the aqueous cleavage of the Zr-O bond of Zr(OH)3-OZr(OH)3 (a cluster model of ZrO2) by water (helped by NH3), 3 further explicit waters, etchant at 1 mol/L, hydrolysis by LC-ωPBE-D3(BJ)/SMD//B3LYP-D4 (remark: this method missed its lab check; the change with temperature is unreliable; rough, as its top isn't a saddle; the metal has fewer neighbors than in many solids, so may react far more easily than its film; the metal may hold too few waters; ωB97M-V's barriers on metals are below measured ones; forms with a further bridge, which can be much lower, were left out) => log10 of the per-bond transition state theory rate in s⁻¹ at 80 °C in 1 M etchant 5.7
the aqueous cleavage of the Ge-O bond of GeH2(SiH3)-OH (a cluster model of SiGe) by OH⁻, 3 further explicit waters, etchant at 1 mol/L, associative path by LC-ωPBE-D3(BJ)/SMD//B3LYP-D4 (remark: this method missed its lab check; the change with temperature is unreliable) => log10 of the per-bond transition state theory rate in s⁻¹ at 80 °C in 1 M etchant 4.8
peracetic acid oxidation of the Ge–Ge bond of the Ge model cluster Ge(GeH3)(OH)2–GeH3 in water, 1 M etchant, +3 explicit H2O, multi-step oxidation by PBE0-D3(BJ)/SMD//B3LYP-D4 (remark: this method missed its lab check; the change with temperature is unreliable; ωB97M-V's barriers for Ge and SiGe are far above those from measured etch rates) => log10 of the per-bond transition state theory rate in s⁻¹ at 80 °C in 1 M etchant -3.1
the aqueous cleavage of the Ge-H bond of GeH(SiH3)2-H (a cluster model of SiGe) by HF, 3 further explicit waters, etchant at 1 mol/L, direct path with no adduct by DLPNO-CCSD(T)/CBS//B3LYP-D4 plus ωB97M-V/SMD solvation (remark: this method missed its lab check; the change with temperature is unreliable; ωB97M-V's barriers for Ge and SiGe are far above those from measured etch rates) => log10 of the per-bond transition state theory rate in s⁻¹ at 80 °C in 1 M etchant -13.3
OH⁻-induced Si–O bond scission in Si(CH3)3–OSiH3 (low-k OSG cluster model) in aqueous solution, extra explicit waters: 3, etchant: 1 M, mechanism: associative by DLPNO-CCSD(T)/CBS//B3LYP-D4 plus ωB97M-V/SMD solvation (remark: this method missed its lab check; the change with temperature is unreliable) => log10 of the per-bond transition state theory rate in s⁻¹ at 80 °C in 1 M etchant -0.1
aqueous cleavage of the Al-O bond of Al(OH)2(H2O)-OSi(OH)3 (a cluster model of a silicate of Al) by acetic acid, 3 extra explicit H2O, [etchant] = 1 M, incoming ligand coordinates to the metal first by PBE0-D3(BJ)/SMD//B3LYP-D4 (remark: this method missed its lab check; the change with temperature is unreliable; the metal has fewer neighbors than in many solids, so may react far more easily than its film; the metal may hold too few waters; ωB97M-V's barriers on metals are below measured ones; forms with a further bridge, which can be much lower, were left out) => log10 of the per-bond transition state theory rate in s⁻¹ at 80 °C in 1 M etchant 7.3
aqueous reaction in which H2O2 oxidizes SiH2F-H at its Si–H bond, 1 M etchant, +3 explicit H2O, multi-step oxidation by r2SCAN-D4/SMD//B3LYP-D4 (remark: this method missed its lab check; the change with temperature is unreliable) => log10 of the per-bond transition state theory rate in s⁻¹ at 80 °C in 1 M etchant 3.1
the aqueous cleavage of the Ge-Si bond of Ge(SiH3)(OH)2-SiH3 (a cluster model of SiGe) by OH⁻, 3 further explicit waters, etchant at 1 mol/L, associative path by PBE0-D3(BJ)/SMD//B3LYP-D4 (remark: this method missed its lab check; the change with temperature is unreliable; ωB97M-V's barriers for Ge and SiGe are far above those from measured etch rates) => log10 of the per-bond transition state theory rate in s⁻¹ at 80 °C in 1 M etchant 0.2
breaking of the Ge-Si bond in a cluster model of SiGe, Ge(SiH3)3-SiH3, on reaction with F⁻ in the aqueous phase, 3 more waters included explicitly, 1 mol dm⁻³ etchant, proceeds directly with no adduct by r2SCAN-D4/SMD//B3LYP-D4 (remark: this method missed its lab check; the change with temperature is unreliable; ωB97M-V's barriers for Ge and SiGe are far above those from measured etch rates) => log10 of the per-bond transition state theory rate in s⁻¹ at 80 °C in 1 M etchant -16.0
attack by HF(aq) on the SiON model cluster Si(NHSiH3)2(OH)-OSiH3 with rupture of the Si–O bond, extra explicit waters: 3, etchant: 1 M, mechanism: associative by LC-ωPBE-D3(BJ)/SMD//B3LYP-D4 (remark: this method missed its lab check; the change with temperature is unreliable) => log10 of the per-bond transition state theory rate in s⁻¹ at 80 °C in 1 M etchant 3.1
breaking of the Si-O bond of Si(OH)3-OH with HCl as the aqueous etchant, 3 more waters included explicitly, 1 mol dm⁻³ etchant with its components already associated, proceeds associatively by LC-ωPBE-D3(BJ)/SMD//B3LYP-D4 (remark: this method missed its lab check; the change with temperature is unreliable) => base-10 logarithm of the per-bond Eyring rate in s⁻¹ at 80 °C and a pre-associated etchant concentration of 1 mol L⁻¹ 0.3
aqueous reaction of HF with Si(NH2)3–N(SiH3)2 (a molecular model of silicon nitride) to cleave the Si–N linkage, extra explicit waters: 3, etchant: 1 M, mechanism: associative by DLPNO-CCSD(T)/CBS//B3LYP-D4 plus ωB97M-V/SMD solvation (remark: this method missed its lab check; the change with temperature is unreliable; probably overstates the barrier, as another protonated group would leave first; ωB97M-V's Si-N barriers are far below those from measured etch rates) => log10 of the per-bond transition state theory rate in s⁻¹ at 80 °C in 1 M etchant 1.0